{"formula": "Mo₆Fe₇ mu phase", "case": "(10-11) face, Mo-terminated, with Fe beneath", "xc": "r2SCAN", "atom-projected moment m of the Fe atoms closest to the surface [Bohr magnetons]": 3.08}
{"formula": "Eu₂PI", "sg": "R-3m, No. 166", "case": "(10-14) face, Eu-terminated, with PI beneath", "xc": "r2SCAN+rVV10", "atom-projected moment m of the Eu atoms closest to the surface [Bohr magnetons]": 6.85}